Crystal; Space group; experimental value; Method; Result
Rb2KGa3F12; R-3m; -; r2SCAN shifted to the HSE06 gap; "zero-frequency electronic refractive index 1.42; electronic part of the relative permittivity (εel) 2.01; 589 nm refractive index 1.42; birefringence Δn at long wavelengths 0.013; double refraction for 589 nm light 0.013; Abbe's number 100"
Rb2NaSbCl6; Fm-3m; -; r2SCAN+rVV10 shifted to the HSE06 gap; "zero-frequency electronic refractive index 1.82; electronic part of the relative permittivity (εel) 3.31; 589 nm refractive index 1.88; Abbe's number 19; threshold energy for direct absorption of 1 per micrometer 4.09 eV; calculated absorption onset relative to the band gap 0.20 eV"
Fr₂TaAt₆; I4/mmm; -; r2SCAN+rVV10 shifted to the HSE06 gap; "zero-frequency electronic refractive index 2.33; electronic part of the relative permittivity (εel) 5.42; 589 nm refractive index 2.77; birefringence Δn at long wavelengths 0.134; double refraction for 589 nm light 0.414; threshold energy for direct absorption of 1 per micrometer 2.17 eV"
BaHAsO₄·H₂O; Pbca; BaHAsO4(H2O) (phase not stated): refractive index 1.635 (single value); r2SCAN shifted to the HSE06 gap; "zero-frequency electronic refractive index 1.64; electronic part of the relative permittivity (εel) 2.69; 589 nm refractive index 1.66; birefringence Δn at long wavelengths 0.013; double refraction for 589 nm light 0.013; Abbe's number 61"
SrLa₃Ni₂O₈; Amm2; -; r2SCAN+U shifted to the HSE06 gap; "zero-frequency electronic refractive index 2.57; electronic part of the relative permittivity (εel) 6.59; 589 nm refractive index 1.93; birefringence Δn at long wavelengths 0.582; double refraction for 589 nm light 0.414; threshold energy for direct absorption of 1 per micrometer 1.57 eV"
CsRbTeF6; P3; -; r2SCAN shifted to the HSE06 gap; "zero-frequency electronic refractive index 1.58; electronic part of the relative permittivity (εel) 2.50; 589 nm refractive index 1.60; birefringence Δn at long wavelengths 0.064; double refraction for 589 nm light 0.070; Abbe's number 46"
KCu₂Sc₃Se₆; C2/m; -; r2SCAN shifted to the HSE06 gap; "zero-frequency electronic refractive index 2.72; electronic part of the relative permittivity (εel) 7.39; 589 nm refractive index 3.26; birefringence Δn at long wavelengths 0.107; double refraction for 589 nm light 0.184; threshold energy for direct absorption of 1 per micrometer 1.94 eV"
Ba₆La₂Fe₄O₁₅; Cc; -; r2SCAN+U shifted to the HSE06 gap; "zero-frequency electronic refractive index 2.00; electronic part of the relative permittivity (εel) 4.01; 589 nm refractive index 2.05; birefringence Δn at long wavelengths 0.033; double refraction for 589 nm light 0.038; Abbe's number 27"
CsNa₂CrH₆; Pnnm; -; r2SCAN shifted to the HSE06 gap; "zero-frequency electronic refractive index 1.76; electronic part of the relative permittivity (εel) 3.10; 589 nm refractive index 1.81; birefringence Δn at long wavelengths 0.014; double refraction for 589 nm light 0.016; Abbe's number 24"
Fr2MnSe2; Ibam; -; r2SCAN+rVV10 shifted to the HSE06 gap; "zero-frequency electronic refractive index 2.11; electronic part of the relative permittivity (εel) 4.44; 589 nm refractive index 2.22; birefringence Δn at long wavelengths 0.103; double refraction for 589 nm light 0.131; Abbe's number 11"
TlSnS₃; P-1; -; r2SCAN+rVV10 shifted to the HSE06 gap; "zero-frequency electronic refractive index 2.63; electronic part of the relative permittivity (εel) 6.94; 589 nm refractive index 2.90; birefringence Δn at long wavelengths 0.326; double refraction for 589 nm light 0.449; threshold energy for direct absorption of 1 per micrometer 2.35 eV"
ordered Na₁.₅Li₀.₅BiO₃; C2/m; -; r2SCAN shifted to the HSE06 gap; "zero-frequency electronic refractive index 2.76; electronic part of the relative permittivity (εel) 7.62; 589 nm refractive index 1.75; birefringence Δn at long wavelengths 1.006; double refraction for 589 nm light 0.665; threshold energy for direct absorption of 1 per micrometer 0.90 eV"